Computed values

Compound	Space group	Method	Result
AlNaRb2As2	Ibam, no. 72	r2SCAN+rVV10 shifted to the HSE06 gap	computed absorption onset relative to the band gap 0.29 eV; direct optical absorption onset E_onset at 10 μm⁻¹ 2.71 eV; α_direct at λ = 589 nm 0.80 per μm; limiting efficiency of a 0.5-micrometre-thick solar cell based on the direct absorption spectrum 16.7 %
Rh5Mg4Y	P4/mmm, no. 123	DFT (r2SCAN)	elastic stiffness C11 185 GPa; elastic stiffness C12 91.1 GPa; elastic stiffness C13 87.3 GPa; elastic stiffness C33 208 GPa; elastic stiffness C44 61.1 GPa; elastic stiffness C66 69.8 GPa